compound & symmetry & system & theory & remark & result & experimental value \\
\hline
CdIn4As4Se & R3m & (11-20) surface, 4.3 Å film & DFT-LDA & doubtful: it includes the strain energy of another functional's geometry & surface formation energy 0.50 J/m^2 & - \\
AlY$_2$LaC & P2/m, #10 & substitutional Zr impurity at the La site, 1 in 6 & WC & - & mean density of states in a window of roughly ±0.4 eV centred on E$_F$ 0.537 states/eV per atom & - \\
ordered Sr$_{0.25}$Ca$_{0.75}$Au & P4/mmm, #123 & neutral Ca-on-Au antisite, 32-atom cell & r2SCAN meta-GGA & - & mean density of states in a window of roughly ±0.4 eV centred on E$_F$ 0.626 states/eV per atom & - \\
Sc$_6$Ge$_2$PTe$_3$ & C2/m, #12 & - & r2SCAN meta-GGA & - & minimum atomic pair distance r$_{min}$ 2.686 Å & - \\
Ag$_2$TeI$_6$ & P$\bar{3}$1m, #162 & 2D slab, 2 layers & r2SCAN+D3(BJ) & - & valence band maximum below the vacuum level 5.98 eV & - \\
CaS2C2O6F6 & R-3 & sheet, 1 layer & HSE06+D3 & - & mean nearest-neighbour distance 1.440 Å; thickness excluding van der Waals radii 8.059 Å; unit cell dimension a 5.388 Å & - \\
Au$_3$LaGe & Cm, #8 & - & HSE06 hybrid DFT & doubtful: it includes the strain energy of another functional's geometry & formation enthalpy -0.57 eV per atom & - \\
La2PtAl & R3m & (11-20) surface, 11.3 Å film & r2SCAN meta-GGA & - & surface formation energy 1.08 J/m^2 & - \\
Al$_2$Cu$_4$Ni & Cm, #8 & - & r2SCAN meta-GGA & - & formation enthalpy -0.21 eV per atom & - \\
Sn$_2$NiRuTa$_2$(110) surface & I$\bar{4}$2d, #122 & 8.6 Å film & TASK & - & electron affinity 3.98 eV & - \\
ZnCaGe(10$\bar{1}$0) surface & P$\bar{6}$2m, #189 & 6.0 Å film & DFT-LDA & - & vacuum work function 3.08 eV & - \\
Sc6Ru4Ir & Imm2 & - & HSE06 hybrid DFT & - & mean density of states in a window of roughly ±0.4 eV centred on E$_F$ 0.436 states/eV per atom; formation energy referenced to the Immm phases of Sc$_6$Ir$_5$ and Sc$_6$Ru$_5$ 2.321 meV/atom & - \\
In$_3$NP$_2$(100) surface & Imm2, #44 & 7.9 Å film & MS-PBEl & doubtful: it includes the strain energy of another functional's geometry & surface formation energy 0.59 J/m^2 & - \\
HfSn2SiO8 & Immm & - & r2SCAN meta-GGA & - & harmonic mean of the directional hole effective masses 1.625 m0; Hill shear modulus 103.7 GPa; Hill Young's modulus E$_H$ 269.3 GPa; formation energy referenced to the Immm phases of Sn$_3$SiO$_8$ and Hf$_3$SiO$_8$ 12.61 meV/atom; isotropic Poisson ratio (VRH) 0.299; isotropic aggregate V$_P$ 7.122 km s⁻¹ & - \\
Hf5TiMo2N8 & P2/m & - & PET-OMat-S (machine-learned potential) & - & bulk modulus K 270 GPa & - \\
MnCa$_2$I$_6$ & - & neutral I vacancy in a sheet, 36-atom cell & r2SCAN meta-GGA & - & valence band maximum below the vacuum level 3.23 eV & - \\
Al$_5$Co$_4$Nb & P4/mmm, #123 & neutral Nb vacancy, 40-atom cell & AM05 & - & mean density of states in a window of roughly ±0.4 eV centred on E$_F$ 0.506 states/eV per atom & - \\
Ag$_3$AuCu & C2/c, #15 & - & MACE-MPA-0 (machine-learned potential) & - & Hill shear modulus 25.09 GPa; Hill Young's modulus E$_H$ 69.31 GPa; maximum phonon frequency at Γ (simulation cell) 166.9 1/cm; isotropic Poisson ratio (VRH) 0.381; isotropic aggregate V$_P$ 3.374 km s⁻¹; aggregate shear-wave velocity V$_S$ 1.479 km s⁻¹ & - \\
VHf$_2$C$_3$(10$\bar{1}$0) surface & P$\bar{3}$m1, #164 & 8.2 Å film & r2SCAN meta-GGA & - & mean nearest-neighbour distance 2.004 Å; geometric slab thickness excluding atomic radii 7.316 Å; minimum atomic pair distance r$_{min}$ 1.621 Å & - \\
α-cristobalite GeO2 & P41212 & Pb substituting for Ge, 1 in 8 & evGW0@r2SCAN & - & calculated widest DOS gap near the Fermi level E$_F$ 5.203 eV; calculated energy of the lowest unoccupied state relative to the highest occupied state 5.203 eV & undoped GeO2 (rutile, P42/mnm): band gap = 4.6 eV \\
CuGe$_2$P$_3$(010) surface & Cc, #9 & 17.0 Å film & HSEsol & - & valence band maximum below the vacuum level 5.05 eV & - \\
InSbO$_3$ & R3m, #160 & - & DFT (PBEsol) & - & calculated direct gap E$_g$,dir 3.374 eV & - \\
Ti$_8$N$_4$O & P$\bar{4}$m2, #115 & neutral N vacancy (site 1 of 3), 26-atom cell & DFT-LDA & - & mean density of states in a window of roughly ±0.4 eV centred on E$_F$ 0.659 states/eV per atom & - \\
Al$_2$MgO$_4$ & I4$_1$/amd, #141 & substitutional Sb impurity at the Al site, 1 in 8 & HSE06 hybrid DFT & - & calculated widest DOS gap near the Fermi level E$_F$ 3.020 eV; calculated energy of the lowest unoccupied state relative to the highest occupied state 3.020 eV & - \\
AuZr & P4/mmm, #123 & substitutional Li impurity at the Au site, 1 in 16 & HSE06 hybrid DFT & - & mean density of states in a window of roughly ±0.4 eV centred on E$_F$ 0.854 states/eV per atom & - \\
Ga$_4$BiTi$_7$N$_4$ & P$\bar{3}$m1, #164 & far pair & HSE06 hybrid DFT & doubtful: it includes the strain energy of another functional's geometry & E(pair) − E(isolated defects) 0.052 eV & - \\
Cu$_2$YSi$_2$(100) surface & I4/mmm, #139 & 5.9 Å film & r2SCAN+SOC & - & calculated band gap 0.00 eV & - \\
Sc4FeTe & C2/c & (001) surface, 7.6 Å film & r2SCAN meta-GGA & - & surface formation energy 1.24 J/m^2 & - \\
Cd$_2$AlAg$_3$Ba$_3$Ge$_6$ & F222, #22 & - & PET-OMAD-S (machine-learned potential) & - & volume per atom 22.6 A^3/atom & - \\
NpSi(001) surface & Cmcm, #63 & 17.0 Å film & HSE06 hybrid DFT & - & calculated band gap 0.00 eV & - \\
Al$_3$PdZr$_2$(10$\bar{1}$0) surface & P6$_3$/mmc, #194 & 4.6 Å film & HSEsol+SOC & - & calculated band gap 0.00 eV & - \\
GaCsP(100) surface & Immm, #71 & 7.7 Å film & MGGAC & - & valence band maximum below the vacuum level 4.00 eV & - \\